DFT results

Formula; Space group; Case; Functional; Remark; Result
clean NiAl(110); -; "Br atom (bonded to Al and 2 Ni of the surface; one of 2 alike) of reacted Br2 (split into 2 × Br (on Al and Ni)), coverage 1.08 per nm²"; r2SCAN+rVV10; other products may be lower; "bond length between adsorbate Br and surface Al 2.52 Å; closest Br–Ni contact distance to the surface 2.54 Å; longest Br–Ni(surf) bond length 2.57 Å; z − z(top heavy atom of the adsorbate-free surface) 1.9 Å"
Ca3Pd; Pnma; r2SCAN structure, axes c < a < b; HSE06 + Boltzmann transport with a constant mean free path; not checked against measurements; "three-axis average of the transverse orbital MR at a field-mean free path product of 100 T nm 6.4 %; three-axis average of the transverse orbital MR at a field-mean free path product of 1000 T nm 130 %; three-axis-averaged longitudinal orbital magnetoresistance at Bλ = 100 T·nm 3.4 %; three-axis-averaged longitudinal orbital magnetoresistance at Bλ = 1000 T·nm 49 %"
substitutional Al on the Cu site at the metastable variant of the Σ5 (310)[001] symmetric tilt grain boundary in θ-CuAl2; -; substituting on the most open Cu site, one antisite atom per 0.91 nm²; r²SCAN; not checked against measurements; E_seg relative to a substitutional site in bulk CuAl2 (negative if bound) -0.26 eV
monoclinic hafnium oxide; P2_1/c; F_O, on the O site with 3 Hf neighbours at a mean 2.08 Å, net spin 1 μB at charge 0 and 0 μB at charge -1; HISS; "a lower electronic state was found; the host also self-traps holes; such values missed their lab check"; vertical transition energy for radiative hole capture, initial charge state -1 5.53 eV
amorphous multicomponent oxide with In, Ga and Zn cations in a mole ratio of 3:1:2; -; "Zn atom (neighbours O at 1.94, 1.97 and 2.00 Å; H at 1.63 Å; nearest metal Zn at 2.83 Å; 1.63 Å from the defect) at interstitial H (charge -1; as H on metal; nearest metals Zn at 1.6 Å, In at 2.1 Å, Zn at 2.6 Å, Zn at 2.7 Å and Zn at 3.1 Å)"; r²SCAN; "not checked against measurements; a learned potential made the glass; usually not the lowest form at this charge; without the cell's charged background, about 0.2 eV higher per unit of positive charge; with the core hole its sign may differ"; "initial-state Zn 1s binding energy relative to the average for zinc in the defect-free film 0.24 eV; initial-state zinc 1s core-electron binding energy minus that of the same atom without the defect 0.13 eV"
Ga dangling bond (backed by three N) with Si in place of the Ga near the interface of SiO2 on the polar faces of GaN; -; 0.7 Å into the GaN from interface 1, the Ga face, (0001), of GaN against SiO2; TASK; "one site in one model; the same calculation in HSE06 missed its lab check"; "E(+2/+1) − EV, with EV of GaN 1.51 eV; E(+1/0) − EV, with EV of GaN 2.68 eV"
gaseous SiMe2(vinyl); -; name: dimethyl(vinyl)silicon; ωB97M-V//ωB97X-D3(BJ); -; "Si 3p component of the MO emptied upon vertical ionization 61 %; C 2p component of the MO emptied upon vertical ionization 18 %; Si 3s component of the MO emptied upon vertical ionization 10 %; H 1s component of the MO emptied upon vertical ionization 7 %; √⟨r²⟩ of the orbital emptied upon vertical ionization 1.9 Å"
clean TiN(100); -; "O atom (bonded to C, and to Ti of the surface; O-C 1.23 Å, O-surface Ti 2.11 Å) of intact adsorbed Mo(CO)6, coverage 0.86 per nm²"; r2SCAN+rVV10; -; z − z(top heavy atom of the adsorbate-free surface) 2.0 Å